First-principles data

According to r2SCAN+rVV10, C4H6DyFO6 [#12] has an energy of formation of -1.39 eV/atom. At the DFT-r2SCAN level, a Zr2Ir6B(110) slab [#225] (terminated by 2 Ir, with Zr2Ir2B beneath) shows a surface energy of 2.89 J/m2. According to DFT-r2SCAN, a neutral Pd-site vacancy (V(Pd)) in MnPd12Ag3 [#123] (1d position, fractional coordinates 0.5, 0.5, 0.5, Pd-rich chemical potential) has a unrelaxed formation energy of 1.21 eV and a change of net moment of -0.8 μB. At the PBE0 level, Be on B's site next to S on N's site in BN [F-43m] shows a binding energy (positive if they attract) (Be_B(-1) + S_N(+1) → Be_B–S_N(0)) of 0.78 eV. According to r2SCAN with HSE06 band edges, a substitutional Zn impurity at the Sc site (Zn(Sc)) in Sc2(CN2)3 [#167] (remark: further charges may be stable) has a transition level above valence band (0/-1) of 1.01 eV and a transition level below conduction band (0/-1) of 3.66 eV. According to r2SCAN with HSE06 band edges, Dy on Mg's site in Mg2VN3 [Cmc21] (remark: further charges may be stable; 4f levels left out) has a transition level above valence band (+1/0) of 2.58 eV and a transition level below conduction band (+1/0) of 0.47 eV. At the DFT-r2SCAN level, the (21-34) surface of Sc3AlO6 [R-3] (ending in ScO over ScO2) shows a surface energy of 1.52 J/m2. According to DFT-r2SCAN, the (010) facet of K3GeO3(NH2) [#2] (K-terminated, with H beneath, from the bulk band edges) has an ionization energy of 3.93 eV.